| Crystal | Symmetry | Case | Theory | Mean Ti–neighbor distance (3 nearest neighbors) [angstrom] | Mean Hf–neighbor distance (3 nearest neighbors) [angstrom] |
|---|---|---|---|---|---|
| Hf2Ti2CN | P2 | 2 + 2 superlattice | DFT-PBEsol | 2.107 | 2.221 |